* YRhSn₂ in No. 63: anisotropic Eliashberg theory in PBEsol superconducting temperature by anisotropic Eliashberg theory 1.1 K
* Cs₂TlSbBr₆ in No. 225: r2SCAN, averaged at 300 K mean hole mass 0.17 mₑ
* Tl₂BaTe₂ in No. 166: HSE06 theoretical least direct gap 2.22 eV
* PtSnS in No. 29: DD-r2SCANH with spin-orbit coupling excess of the least direct gap over the band gap by DD-r2SCANH 0.19 eV
* Zr6RhGe2 in P-62m: a learned potential, quasi-harmonic to first order, on a structure that the potential relaxed and DFT didn't mean linear thermal expansion at 300 K by a learned potential 9.1 10⁻⁶/K, mean Grüneisen parameter at 300 K by a learned potential 1.73, thermal pressure coefficient at 300 K by a learned potential 3.45 MPa/K, thermal expansion along a at 300 K by a learned potential 1.3 10⁻⁶/K, thermal expansion along b at 300 K by a learned potential 1.3 10⁻⁶/K, thermal expansion along c at 300 K by a learned potential 24.5 10⁻⁶/K
* TlCuMgTe2 in I-4m2: r2SCAN+rVV10 static dielectric constant 31.5
* ZnIn₂SnTe₄ in No. 156: r2SCAN electronic permittivity 12.23
* LiNbO3-type zinc metatitanate: r2SCAN magnetic moment 0.00 μB/atom
* Hf2MoTc in Fm-3m: r2SCAN formation energy -0.20 eV/atom
* NaSn₂Br₅ in No. 15: DD-r2SCANH with spin-orbit coupling excess of the least direct gap over the band gap by DD-r2SCANH 0.09 eV
* InGaSe₃ in No. 169: r2SCAN (remark: without LO-TO splitting) highest zone-center phonon 269 cm-1
* AcTe3 in Cmcm: r2SCAN+rVV10 share of sunlight that a flat surface absorbs 42 %, plasmonic quality −ε1/ε2 at 633 nm 1.59, reflectance at 633 nm 66 %
* WOsRh₂ in No. 123: r2SCAN magnetic moment 0.00 μB/atom
* YbOs4Sb12 in Im-3: r2SCAN density 9.70 g/cm³, energy above competing phases 13 meV/atom, cohesive energy 3.99 eV/atom, states at Fermi level 1.02 per eV per atom
* LiAt in Fm-3m: r2SCAN+rVV10 volume 29.3 Å³/atom
* BaNdBi6 in Fm-3m: r2SCAN+rVV10 energy above competing phases 77 meV/atom